Calculated properties

crystal	symmetry	functional	CBM effective mass [m₀]
C12H10Cl2HgN2O4	P-1	r2SCAN+D3(BJ)	5.39